Computed values

Within r2SCAN+rVV10, a surface Ta atom (bonded to 5 N, and to F and Mo of the adsorbate; 0.2 Å below the adsorbate-free surface's top heavy atom) beside reacted MoF6 (split into F5Mo (on N and Ta) and F (on Ta)) on bare cubic TaN(100), distorted (coverage 0.65 per nm²) (remark: the thin slab distorts; the surface is metastable, as it has a lower form; other products may be lower) is found to have a smallest bonded Ta–N distance of 2.11 Å, a largest bond length d(Ta–N) of 2.47 Å, a Ta–F bond length to the adsorbate of 1.96 Å and a Ta–Mo bond length to the adsorbate of 2.54 Å.